* Ti3TaNb4Ru8 in P4mm, +0.5% biaxial strain in the (100) plane: PBE (remark: doubtful) energy relative to the unstrained cell 0.730 meV/atom
* Bi2Y in #64, +3.6% shear deformation between [001] and [100]: PET-MAD-S 1.6 (machine-learned potential) energy relative to the unstrained cell 2.012 meV/atom, shear stress 0.586 GPa